DFT results

[r2SCAN meta-GGA] Mo4W2Nb (Fmmm, no. 69), (100) surface, t_film = 4.7 Å: average nearest-neighbour interatomic distance = 2.530 Å, film thickness (nucleus to nucleus) = 3.105 Å, separation of the closest pair of atoms = 2.472 Å
[r2SCAN+D3(BJ)] Cu2Bi2O2SSe (P4mm), sheet, 3 layers: average nearest-neighbour interatomic distance = 2.328 Å, distance between the outermost atomic planes = 24.69 Å, mean interlayer distance = 8.833 Å
[DFT (PBEsol)] Ta6NbCo6 (R-3m), (10-11) surface, 12.6 Å film: average nearest-neighbour interatomic distance = 2.498 Å, film thickness (nucleus to nucleus) = 11.77 Å, separation of the closest pair of atoms = 2.342 Å
[r2SCAN meta-GGA] AlZnNi4 (C2/m, no. 12), (100) surface, t_film = 3.8 Å: average nearest-neighbour interatomic distance = 2.383 Å, film thickness (nucleus to nucleus) = 2.357 Å, separation of the closest pair of atoms = 2.357 Å
[HSE06 hybrid DFT] ZnYAsO (R-3m, no. 166), (11-20) surface, t_film = 7.8 Å: average nearest-neighbour interatomic distance = 2.307 Å, film thickness (nucleus to nucleus) = 6.642 Å, separation of the closest pair of atoms = 2.138 Å
[r2SCAN meta-GGA] Sc5As4Se (I4/m, no. 87), (110) surface, t_film = 12.1 Å: average nearest-neighbour interatomic distance = 2.619 Å, film thickness (nucleus to nucleus) = 11.22 Å, separation of the closest pair of atoms = 2.519 Å
[DFT (PBEsol)] Ge3SSeTe (Cm, no. 8), (010) surface, t_film = 7.9 Å: average nearest-neighbour interatomic distance = 2.543 Å, film thickness (nucleus to nucleus) = 6.366 Å, separation of the closest pair of atoms = 2.410 Å
[r2SCAN meta-GGA] Al2Ta3C (P4_132, no. 213), (001) surface, t_film = 7.0 Å: average nearest-neighbour interatomic distance = 2.264 Å, film thickness (nucleus to nucleus) = 6.120 Å, separation of the closest pair of atoms = 1.979 Å
[r2SCAN meta-GGA] TiZr2HfN4 (P-6m2, no. 187), (11-20) surface, t_film = 6.2 Å: average nearest-neighbour interatomic distance = 2.079 Å, film thickness (nucleus to nucleus) = 4.708 Å, separation of the closest pair of atoms = 1.972 Å
[r2SCAN meta-GGA] NbYSi (I4/mmm, no. 139), (100) surface, t_film = 3.9 Å: average nearest-neighbour interatomic distance = 2.671 Å, film thickness (nucleus to nucleus) = 2.239 Å, separation of the closest pair of atoms = 2.571 Å
[r2SCAN meta-GGA] Ti4C2AsP (P-6m2), (11-20) surface, 4.7 Å film: average nearest-neighbour interatomic distance = 2.162 Å, film thickness (nucleus to nucleus) = 3.819 Å, separation of the closest pair of atoms = 2.027 Å
[r2SCAN meta-GGA] Cu2La2O5 (C2/m, no. 12), (100) surface, t_film = 12.2 Å: average nearest-neighbour interatomic distance = 2.016 Å, film thickness (nucleus to nucleus) = 10.44 Å, separation of the closest pair of atoms = 1.873 Å
[r2SCAN meta-GGA] LaY2RhPd2Sn3 (Amm2), (010) surface, 6.5 Å film: average nearest-neighbour interatomic distance = 2.822 Å, film thickness (nucleus to nucleus) = 4.932 Å, separation of the closest pair of atoms = 2.682 Å
[r2SCAN meta-GGA] BiSn3Cu2Au2 (P3m1, no. 156), (11-20) surface, t_film = 6.4 Å: average nearest-neighbour interatomic distance = 2.667 Å, film thickness (nucleus to nucleus) = 4.767 Å, separation of the closest pair of atoms = 2.588 Å
[r2SCAN meta-GGA] GaZnMn2 (Fm-3m, no. 225), (110) surface, t_film = 8.3 Å: average nearest-neighbour interatomic distance = 2.658 Å, film thickness (nucleus to nucleus) = 7.033 Å, separation of the closest pair of atoms = 2.652 Å
[r2SCAN meta-GGA] Sc4YN5 (I4/m, no. 87), (100) surface, t_film = 14.4 Å: average nearest-neighbour interatomic distance = 2.171 Å, film thickness (nucleus to nucleus) = 13.54 Å, separation of the closest pair of atoms = 2.000 Å
[r2SCAN meta-GGA] In3IrCa3Ge2 (P-62m, no. 189), (10-10) surface, t_film = 6.3 Å: average nearest-neighbour interatomic distance = 2.888 Å, film thickness (nucleus to nucleus) = 5.134 Å, separation of the closest pair of atoms = 2.821 Å
[DFT (PBEsol)] CuCoRu, (10-10) thin film, thickness of about 9 Å, with substitution of the outermost Cu by Pd: average nearest-neighbour interatomic distance = 2.454 Å, distance between the outermost atomic planes = 8.261 Å, substituent–host NN distance in the slab = 2.549 Å
[r2SCAN meta-GGA] TaV2Ru (F-43m), (110) surface, 4.3 Å film: average nearest-neighbour interatomic distance = 2.458 Å, film thickness (nucleus to nucleus) = 2.261 Å, separation of the closest pair of atoms = 2.409 Å
[r2SCAN meta-GGA] In3AsS2 (Immm, no. 71), (001) surface, t_film = 11.9 Å: average nearest-neighbour interatomic distance = 2.698 Å, film thickness (nucleus to nucleus) = 9.907 Å, separation of the closest pair of atoms = 2.604 Å
[r2SCAN meta-GGA] silver aluminum selenide (R-3m, no. 166), (11-20) surface, t_film = 3.7 Å: average nearest-neighbour interatomic distance = 2.449 Å, film thickness (nucleus to nucleus) = 2.349 Å, separation of the closest pair of atoms = 2.410 Å
[DFT (PBEsol)] PdNi3 (R-3m), (11-20) surface, 6.4 Å film: average nearest-neighbour interatomic distance = 2.391 Å, film thickness (nucleus to nucleus) = 5.439 Å, separation of the closest pair of atoms = 2.321 Å
[DFT (PBEsol)] Pt3S2Se2Te2 (C2/m, no. 12), (010) surface, t_film = 7.7 Å: average nearest-neighbour interatomic distance = 2.393 Å, film thickness (nucleus to nucleus) = 6.556 Å, separation of the closest pair of atoms = 2.233 Å
[HSE06 hybrid DFT] β-Co2As2O7 (C2/m), (110) surface, 14.9 Å film: average nearest-neighbour interatomic distance = 1.745 Å, film thickness (nucleus to nucleus) = 14.64 Å, separation of the closest pair of atoms = 1.662 Å